According to rev-vdW-DF2, alpha-PbO has an electron effective mass m* of 0.32 m₀.